Calculated properties

Formula  Symmetry  Method  Computed onset above band gap [eV]  Onset of direct absorption at 10 per μm [eV]  Direct absorption at 589 nm [per μm]  Efficiency of an ideal solar cell 0.5 μm thick by direct absorption [%]
tetragonal CdLaSbO  #129  r²SCAN shifted to the HSE06 gap  0.85  2.38  0.11  11.3